* RuO4 [C2/c], +1% biaxial strain in the (001) plane: rev-vdW-DF2 average electron effective mass 2.43 m0
* KInS2 [Pna2_1]: DFT-PBEsol average electron effective mass 0.31 m0
* GaB2NP2 [P3m1], on the lattice of GaB2NAs2: DFT-PBEsol average electron effective mass 0.21 m0
* B8 BeSe, at 2 GPa: DFT-r2SCAN average electron effective mass 0.38 m0
* Zn2HgP6F6 [C2/m]: vdW-DF3-opt1 average electron effective mass 0.21 m0
* BeBr2 [Ibam]: r2SCAN+D3(BJ) average electron effective mass 0.55 m0
* ilmenite-type MgGeO3, -1.5% uniaxial strain along [1-100]: optPBE-vdW average electron effective mass 0.34 m0
* ZrTi3O8 [Pm], -2.4% uniaxial strain along [010]: DFT-PBEsol average electron effective mass 3.80 m0
* NaYIn2Br6 [R3]: WC average electron effective mass 1.19 m0
* YHCl2 [P6_3/mmc], -0.5% uniaxial strain along [1-100]: rVV10 average electron effective mass 0.80 m0
* Cd4GeSiO8 [P2/m], +2.4% biaxial strain in the (010) plane: rev-vdW-DF2 average electron effective mass 0.13 m0
* CdB2O4 [I4/m]: DFT-HSE06 average electron effective mass 0.61 m0
* In3ScO6 [R-3]: DFT-PBEsol average electron effective mass 0.25 m0
* C10H18Br2N4S2Sn [P-1], -2.4% uniaxial strain along [010]: r2SCAN+rVV10 (remark: doubtful: the cells may differ in a second way, such as a distortion that only some of them made, so their differences needn't come from the stated change) average electron effective mass 2.99 m0
* ScGe3O6H3 [R3m], at 6 GPa: BLYP average electron effective mass 0.72 m0
* CdHgS2 [P2_1/m]: GLLB-SC average electron effective mass 0.20 m0